Formula & Symmetry & Theory & n_∞ (orientational average) \\
\hline
Ca2PbTe3 & P-3m1 & DFT-PBEsol & 3.078 \\
Cs2CdO2 & I4/mmm & DFT-PBEsol & 1.858 \\